Calculated properties

DFT-LDA run on Br3 Cs2 F3 In2 [R3m, no. 160], +3.6% biaxial strain in (0001), no Poisson relaxation finished: calculated min. direct gap = 2.942 eV
CHGNet 0.3.0 (machine-learned potential) run on dhcp aluminum, +1% (0001) biaxial strain finished: strain energy = 0.459 meV atom⁻¹, average in-plane stress (tensile positive) = 0.307 GPa
GGA-PBEsol run on As3 Ga2 In1 [I-4m2, no. 119] finished: lattice parameter along the a axis = 4.098 Å, c = 17.48 Å, ρ = 5.418 g/cm³, average nearest-neighbor distance = 2.491 Å, shortest As–neighbor distance in the first coordination shell = 2.467 Å, longest As–X distance (X = first-shell neighbor) = 2.606 Å
r2SCAN+rVV10 run on Cd1 Hf1 In2 O4 [P-3m1, no. 164] (remark: doubtful) finished: density of states at the Fermi level = 0.142 states/eV per atom
GGA-PBE run on Co4 Ti1 W1 [F-43m, no. 216], ε = -3% along [110], all other strain components zero finished: magnetic moment = 0.2 μ_B/atom
MACE-MPA-0+D3(BJ) (machine-learned potential) run on As2 Ga6 P3 Sb1 [P1, no. 1] (remark: without LO-TO splitting) finished: highest-frequency Γ mode without LO–TO splitting = 366 cm-1
MACE-MPA-0 (machine-learned potential) run on As2FeAlO6 [C2/m] finished: VRH shear modulus G = 58.57 GPa, aggregate Young's modulus Y (VRH) = 149.7 GPa
HSEsol run on Cu1 La1 O6 Ti2 [P4/mmm, no. 123] finished: calculated band gap = 2.9 eV
rigid-ion Morse (force field) run on Ca1 O2 Zn1 [P3m1, no. 156] finished: VRH shear modulus G = 10.27 GPa, aggregate Young's modulus Y (VRH) = 29.69 GPa, C11 = 106.3 GPa, C12 = 70.95 GPa, C13 = 82.47 GPa, C33 = 173.7 GPa
PET-MAD-S 1.6 (machine-learned potential) run on Al1 In1 N2 [P3m1, no. 156] (remark: without LO-TO splitting) finished: highest-frequency Γ mode without LO–TO splitting = 783 cm-1
MACE-MPA-0 (machine-learned potential) run on As2 Cu3 Pt1 [P-4m2, no. 115] finished: C44 = 1.99 GPa, ν_VRH = 0.456
TPSS run on Co3 Fe1 [Pm-3m, no. 221] finished: mean atomic volume = 11 Å³ per atom
GGA-PBEsol run on Pb2ZrTiO6 [Pmm2], -1% biaxial strain in the (100) plane finished: lattice parameter along the a axis = 4.034 Å, cell parameter along the b axis = 7.855 Å, c = 4.221 Å, ρ = 8.063 g/cm³, average nearest-neighbor distance = 2.030 Å, shortest O–neighbor distance in the first coordination shell = 1.769 Å
MEAM (force field) run on MnFe [P4/nmm], -1.5% biaxial strain in the (001) plane finished: strain energy = 2.899 meV atom⁻¹, average in-plane stress (tensile positive) = -2.487 GPa
DFT-LDA run on Cu1 Ge1 In2 O6 [P-6m2, no. 187], +3% (11-20) biaxial strain (remark: doubtful) finished: average DOS within approximately ±0.2 eV of the Fermi level = 0.150 states/eV per atom, spin polarisation near the Fermi level = -9.28 %
MACE-MPA-0 (machine-learned potential) run on Al2 Ni2 Ti1 W1 [Imm2, no. 44] finished: E_form = -0.4 eV atom⁻¹